DFT results

PET-OMAD-S (machine-learned potential) run on trigonal LaPt₂PdSi₂ (P-3m1) finished: elastic tensor component C44 = 51.80 GPa, Poisson's ratio νH in the Hill approximation = 0.361, longitudinal wave speed cL in a polycrystal = 4.304 km/s, transverse acoustic velocity vT in polycrystalline form = 2.006 km/s, θD from elastic constants = 258.2 K